monoclinic GaMgAgTe3 [Cc, No. 9] | r2SCAN | computed band gap: 1.16 eV
monoclinic Ca4PI5 [C2/m, No. 12] | r2SCAN | computed band gap: 2.48 eV
monoclinic NaSbI4 [P2/c, No. 13] | HSE06 | computed band gap: 2.69 eV
tetragonal In3Tm2 [P4/m, No. 83] | r2SCAN (remark: 4f levels left out) | computed band gap: 0.00 eV
4H-BaMnO3 [P63/mmc] | HSE06 | computed band gap: 3.48 eV
monoclinic Sr2CN2Br2 [C2/m, No. 12] | HSE06 | computed band gap: 5.19 eV
tetragonal AlNaS2 [I-42d, No. 122] | HSE06 | computed band gap: 4.78 eV
cubic ZrO2 [Fm-3m] | HSE06 | computed band gap: 4.98 eV [lab value: band gap = 5.8 eV (cubic fluorite, indirect)]
tetragonal ZnMgSe2 [I-42d, No. 122] | HSE06 | computed band gap: 3.01 eV
tetragonal Ca2Ba2Sb2O [I4/mmm, No. 139] | r2SCAN+rVV10 | computed band gap: 0.69 eV
orthorhombic Ni2Sr3O5 [Cmcm, No. 63], NSP calculation | r2SCAN | computed band gap: 0.17 eV
hexagonal Ru4Mn2BaO11 [P6_3mc, No. 186] | HSE06 | computed band gap: 0.37 eV
monoclinic SiPO5H [P2_1/c, No. 14] | HSE06 | computed band gap: 8.01 eV
CNS2F5 [P-1] | HSE06 | computed band gap: 4.45 eV
monoclinic PmTl3S3 [P2_1/m, No. 11] | r2SCAN+rVV10 (remark: 4f levels left out) | computed band gap: 1.34 eV
orthorhombic VTaO5 [Pnma, No. 62] | HSE06 | computed band gap: 3.55 eV